Calculated properties

rhombohedral La$_8$IrSe$_4$S$_3$ [R$\bar{3}$m] | r2SCAN+rVV10 | selenium 4p band centre (filled states only, Fermi level at zero): -4.15 eV | electron occupation of the 3p subshell per sulfur atom: 4.5 | sulfur 3p band centre (filled states only, Fermi level at zero): -4.53 eV
hexagonal GeNb$_4$Se$_8$ [P6$_3$/mmc] | DFT-r2SCAN | selenium 4p band centre (filled states only, Fermi level at zero): -3.21 eV
monoclinic La$_6$Ge$_2$BiSe$_3$ [C2/m] | r2SCAN+rVV10 | selenium 4p band centre (filled states only, Fermi level at zero): -3.92 eV
hexagonal Zr$_4$AuGeC$_2$ [P$\bar{6}$m2] | DFT-r2SCAN | germanium 4p band centre (filled states only, Fermi level at zero): -2.60 eV | electron occupation of the 2p subshell per carbon atom: 3.3 | carbon 2p band centre (filled states only, Fermi level at zero): -3.24 eV
hexagonal BaLaSe$_2$ [P6$_3$/mmc] | r2SCAN+rVV10 | selenium 4p band centre (filled states only, Fermi level at zero): -4.05 eV
orthorhombic LaYC [Pmmn] | r2SCAN+rVV10 | carbon 2p band centre (filled states only, Fermi level at zero): -1.89 eV
monoclinic La$_4$SbP$_2$Se [P2/m] | r2SCAN+rVV10 | antimony 5p band centre (filled states only, Fermi level at zero): -2.06 eV | electron occupation of the 3p subshell per phosphorus atom: 3.8 | phosphorus 3p band centre (filled states only, Fermi level at zero): -2.50 eV | electron occupation of the 4p subshell per selenium atom: 4.6 | selenium 4p band centre (filled states only, Fermi level at zero): -3.84 eV
tetragonal La$_8$Ge$_5$Sb [I$\bar{4}$] | DFT-r2SCAN | germanium 4p band centre (filled states only, Fermi level at zero): -1.61 eV | electron occupation of the 5s subshell per antimony atom: 1.5 | antimony 5s band centre (filled states only, Fermi level at zero): -9.39 eV | electron occupation of the 5p subshell per antimony atom: 3.7 | antimony 5p band centre (filled states only, Fermi level at zero): -2.65 eV
La8As3SeS4 [R-3m] | r2SCAN+rVV10 | arsenic 4p band centre (filled states only, Fermi level at zero): -2.59 eV | electron occupation of the 4p subshell per selenium atom: 4.5 | selenium 4p band centre (filled states only, Fermi level at zero): -4.20 eV | electron occupation of the 3p subshell per sulfur atom: 4.5 | sulfur 3p band centre (filled states only, Fermi level at zero): -4.56 eV
Cs2MgInSb2 [Ibam] | r2SCAN+rVV10 | antimony 5s band centre (filled states only, Fermi level at zero): -9.42 eV | electron occupation of the 5p subshell per antimony atom: 4.3 | antimony 5p band centre (filled states only, Fermi level at zero): -2.55 eV
trigonal RbTl$_3$Mn$_2$Cl$_9$ [P$\bar{3}$m1] | r2SCAN+U+rVV10 | manganese 3d band centre (filled states only, Fermi level at zero): -3.68 eV | electron occupation of the 3p subshell per chlorine atom: 5.5 | chlorine 3p band centre (filled states only, Fermi level at zero): -2.45 eV
tetragonal USbSe [P4/nmm] | r2SCAN+rVV10 | antimony 5p band centre (filled states only, Fermi level at zero): -3.28 eV | electron occupation of the 4p subshell per selenium atom: 4.4 | selenium 4p band centre (filled states only, Fermi level at zero): -3.63 eV
orthorhombic HfAsS [Immm] | DFT-r2SCAN | sulfur 3p band centre (filled states only, Fermi level at zero): -3.72 eV
hexagonal LaCo$_6$As$_4$ [P$\bar{6}$m2] | DFT-r2SCAN | arsenic 4s band centre (filled states only, Fermi level at zero): -12.13 eV | electron occupation of the 4p subshell per arsenic atom: 3.7 | arsenic 4p band centre (filled states only, Fermi level at zero): -4.67 eV
tetragonal EuCu$_6$P$_2$ [P4/mmm] | DFT-r2SCAN | phosphorus 3p band centre (filled states only, Fermi level at zero): -3.96 eV
tetragonal TlCu$_2$S$_2$ [I4/mmm] | DFT-r2SCAN | sulfur 3p band centre (filled states only, Fermi level at zero): -3.55 eV
Y8Ge3TeSe4 [R-3m] | r2SCAN+rVV10 | tellurium 5s band centre (filled states only, Fermi level at zero): -12.77 eV | electron occupation of the 5p subshell per tellurium atom: 4.4 | tellurium 5p band centre (filled states only, Fermi level at zero): -4.39 eV | electron occupation of the 4p subshell per selenium atom: 4.7 | selenium 4p band centre (filled states only, Fermi level at zero): -4.63 eV
rhombohedral Y$_8$Sb$_3$PTe$_4$ [R$\bar{3}$m] | r2SCAN+rVV10 | phosphorus 3p band centre (filled states only, Fermi level at zero): -3.44 eV | electron occupation of the 5s subshell per tellurium atom: 1.6 | tellurium 5s band centre (filled states only, Fermi level at zero): -12.56 eV | electron occupation of the 5p subshell per tellurium atom: 4.6 | tellurium 5p band centre (filled states only, Fermi level at zero): -4.21 eV
Zn4TlP3 [R-3m] | DFT-r2SCAN | phosphorus 3p band centre (filled states only, Fermi level at zero): -3.12 eV
GaTiSe3 [P21/m] | r2SCAN+rVV10 | selenium 4p band centre (filled states only, Fermi level at zero): -3.36 eV
RbCuAm2S4 [#63] | DFT-r2SCAN | americium 5f band centre (filled states only, Fermi level at zero): -0.68 eV | electron occupation of the 3p subshell per sulfur atom: 4.7 | sulfur 3p band centre (filled states only, Fermi level at zero): -3.00 eV
tetragonal Y$_5$GeBi$_4$ [I4/m] | r2SCAN+rVV10 | bismuth 6s band centre (filled states only, Fermi level at zero): -10.36 eV | electron occupation of the 6p subshell per bismuth atom: 3.8 | bismuth 6p band centre (filled states only, Fermi level at zero): -1.81 eV
monoclinic Y$_6$Bi$_3$Sb$_2$Te [C2/m] | r2SCAN+rVV10 | antimony 5s band centre (filled states only, Fermi level at zero): -9.68 eV | electron occupation of the 5p subshell per antimony atom: 3.9 | antimony 5p band centre (filled states only, Fermi level at zero): -2.81 eV | electron occupation of the 5s subshell per tellurium atom: 1.7 | tellurium 5s band centre (filled states only, Fermi level at zero): -12.59 eV | electron occupation of the 5p subshell per tellurium atom: 4.6
monoclinic La$_6$Bi$_3$AsTe$_2$ [C2/m] | r2SCAN+rVV10 | bismuth 6p band centre (filled states only, Fermi level at zero): -2.18 eV | electron occupation of the 4s subshell per arsenic atom: 1.5 | arsenic 4s band centre (filled states only, Fermi level at zero): -10.47 eV | electron occupation of the 4p subshell per arsenic atom: 3.8 | arsenic 4p band centre (filled states only, Fermi level at zero): -2.57 eV | electron occupation of the 5s subshell per tellurium atom: 1.6
rhombohedral Pd$_4$GeSe$_8$ [R$\bar{3}$m] | DFT-r2SCAN | selenium 4p band centre (filled states only, Fermi level at zero): -3.54 eV
Ag2Mn2AlS6 [C2/m] | DFT-r2SCAN | sulfur 3p band centre (filled states only, Fermi level at zero): -3.44 eV
Ag2Sn3Se8 [C2/m] | r2SCAN+rVV10 | selenium 4p band centre (filled states only, Fermi level at zero): -2.45 eV
Cs3Tl2Br7 [I4/mmm] | r2SCAN+rVV10 | bromine 4p band centre (filled states only, Fermi level at zero): -2.53 eV
monoclinic La$_6$Sb$_3$As$_2$P [C2/m] | r2SCAN+rVV10 | antimony 5p band centre (filled states only, Fermi level at zero): -1.48 eV | electron occupation of the 4s subshell per arsenic atom: 1.5 | arsenic 4s band centre (filled states only, Fermi level at zero): -9.80 eV | electron occupation of the 4p subshell per arsenic atom: 3.9 | arsenic 4p band centre (filled states only, Fermi level at zero): -1.83 eV | electron occupation of the 3p subshell per phosphorus atom: 4.0
tetragonal LaRhBi$_2$ [I4/mmm] | r2SCAN+rVV10 | bismuth 6s band centre (filled states only, Fermi level at zero): -11.12 eV | electron occupation of the 6p subshell per bismuth atom: 3.3 | bismuth 6p band centre (filled states only, Fermi level at zero): -2.87 eV
UTeSe [Pnma] | r2SCAN+rVV10 | tellurium 5p band centre (filled states only, Fermi level at zero): -2.59 eV | electron occupation of the 4p subshell per selenium atom: 4.3 | selenium 4p band centre (filled states only, Fermi level at zero): -3.17 eV
tetragonal CaGaBi$_2$ [P4/nmm] | r2SCAN+rVV10 | bismuth 6p band centre (filled states only, Fermi level at zero): -2.73 eV